DFT results

Within PBEsol ΔSCF on HSE06 geometries, a Si atom (bonded to 3 O at 1.65 to 1.69 Å and 1 Si at 2.56 Å; 1.4 Å from the defect's centre; 5.6 Å into the amorphous SiO2 from the interface at the Si face (0001) of 4H-SiC) at an O vacancy (charge 0; 5.4 Å into the amorphous SiO2 from the interface at the C face (000-1) of 4H-SiC) in a stack of nitrogen-containing SiO2 on the ±(0001) surfaces of 4H-SiC (remark: atoms' shifts narrowly missed their lab check; one small model of the interface; the frozen core made Si's shifts 12% too large in test molecules; includes this model's interface dipole) is found to have a Si 2p CLS vs. the mean BE inside defect-free 4H-SiC of 2.38 eV, an initial-state component of the Si 2p binding-energy shift, referenced to the average peak position inside pristine 4H-SiC of 1.48 eV and a final-state term of ΔBE(Si 2p) vs. avg. BE inside defect-free 4H-SiC of 0.90 eV. Within HSE06 ΔSCF, a Si atom (bonded to 3 O at 1.63 to 1.68 Å and 1 Si at 2.58 Å; 1.4 Å from the defect's centre; 2.0 Å into the amorphous SiO2 from the interface) at an O vacancy (charge 0; 3.1 Å into the amorphous SiO2 from the interface) in a stack of a-Hf0.5Zr0.5O2/a-SiO2 stack (remark: atoms' shifts narrowly missed their lab check; one small model of the interface; the frozen core made Si's shifts 12% too large in test molecules) is found to have a Si 2p core-level shift relative to the same atom in the defect-free structure of -0.73 eV.